First-principles data

| Crystal | Space group | System | Method | Remark | Result |
|---|---|---|---|---|---|
| CuZn5O6 | P3m1 | - | LAK | - | density of states within about 0.4 eV of the Fermi level 0.151 states/eV per atom; spin polarisation near the Fermi level -77.59 %; largest spin moment on one atom 0.657 μB |
| SnGeSi7C3 | Cm | -4.5% (001) biaxial strain | HSE06 hybrid DFT | - | density of states within about 0.4 eV of the Fermi level 0.119 states/eV per atom |
| Ta2MoCo6Al3 | P4/mmm | - | DFT (PBEsol) | - | density of states within about 0.4 eV of the Fermi level 0.680 states/eV per atom |
| MnFePtNi9 | P4mm | - | LDA (VWN) | - | density of states within about 0.4 eV of the Fermi level 1.285 states/eV per atom; spin polarisation near the Fermi level -21.33 %; largest spin moment on one atom 2.981 μB |
| Ti4Ta4TeSe3 | I4mm | - | HSE06+D3(BJ) | - | density of states within about 0.4 eV of the Fermi level 0.416 states/eV per atom |
| InPbSb | Cm | - | DFT (PBEsol) | - | density of states within about 0.4 eV of the Fermi level 0.485 states/eV per atom |
| TiAl2 | I41/amd | -0.75% (001) biaxial strain | LAK | - | density of states within about 0.4 eV of the Fermi level 0.399 states/eV per atom |
| Nb3VO8 | Pmmm | - | rSCAN | - | density of states within about 0.4 eV of the Fermi level 0.406 states/eV per atom; spin polarisation near the Fermi level 46.66 %; largest spin moment on one atom 2.006 μB |
| Nb3Si5C8 | P3m1 | - | SCAN+rVV10 | - | density of states within about 0.4 eV of the Fermi level 0.323 states/eV per atom |
| HfTi3Se8 | C2/m | biaxially strained by +1.5% in the (001) plane, cell otherwise fixed | GFN1-xTB (tight binding) | doubtful: it relaxed to a cell whose proportions differ from the given one's by over 8% | density of states within about 0.4 eV of the Fermi level 1.667 states/eV per atom; energy relative to the unstrained cell 3.744 meV/atom; mean in-plane stress, positive in tension 2.058 GPa |
| Fe5Co2Ni | P4/mmm | - | SOGGA11 | - | density of states within about 0.4 eV of the Fermi level 1.088 states/eV per atom; spin polarisation near the Fermi level -46.64 %; largest spin moment on one atom 2.550 μB |
| SrFeN2 | Cmce | +2.25% (100) biaxial strain | r2SCAN+rVV10 | - | density of states within about 0.4 eV of the Fermi level 0.598 states/eV per atom |
| Ti12Cu3Ni | I4/mmm | uniaxial [110] strain of +1% | r2SCAN meta-GGA | - | density of states within about 0.4 eV of the Fermi level 1.032 states/eV per atom; energy relative to the unstrained cell 0.548 meV/atom; uniaxial stress, positive in tension 1.035 GPa |
| Sr3Rh7Cu2 | R-3m | - | optB88-vdW | - | density of states within about 0.4 eV of the Fermi level 1.189 states/eV per atom |
| Mn3Al2B2 | Cmmm | spin-polarized, FM | vdW-DF-cx | - | density of states within about 0.4 eV of the Fermi level 0.670 states/eV per atom; spin polarisation near the Fermi level -27.21 %; largest spin moment on one atom 1.600 μB |
| Ba3Sr3Pb2SbGe3 | C2 | - | r2SCAN+SOC | - | density of states within about 0.4 eV of the Fermi level 0.493 states/eV per atom |
| Sb3Te4 | P63/m | - | DFT-LDA | doubtful: it relaxed to a cell whose proportions differ from the given one's by over 8% | density of states within about 0.4 eV of the Fermi level 0.523 states/eV per atom |
| Sn3Te4 | P21/c | - | r2SCAN meta-GGA | - | density of states within about 0.4 eV of the Fermi level 0.448 states/eV per atom |
| TiW2AlC2 | P63/mmc | -1.5% (0001) biaxial strain | r2SCAN meta-GGA | - | density of states within about 0.4 eV of the Fermi level 0.395 states/eV per atom; energy relative to the unstrained cell 8.955 meV/atom; mean in-plane stress, positive in tension -8.215 GPa |
| PtO | P42/m | - | DFT-LDA | - | density of states within about 0.4 eV of the Fermi level 0.380 states/eV per atom |
| BaLuP2O8 | P-3m1 | at 8 GPa | r2SCAN meta-GGA | - | density of states within about 0.4 eV of the Fermi level 0.732 states/eV per atom |
| BaSrAg2PSb | Imm2 | at the lattice parameters of BaSrAg2AsSb | r2SCAN meta-GGA | - | density of states within about 0.4 eV of the Fermi level 0.057 states/eV per atom |
| BaSrCr4O8 | P-31m | - | DFT (PBEsol) | - | density of states within about 0.4 eV of the Fermi level 0.473 states/eV per atom; spin polarisation near the Fermi level 75.80 %; largest spin moment on one atom 2.691 μB |
| TiMnRh2 | Pmmm | - | MS0 | - | density of states within about 0.4 eV of the Fermi level 0.385 states/eV per atom; largest spin moment on one atom 3.759 μB |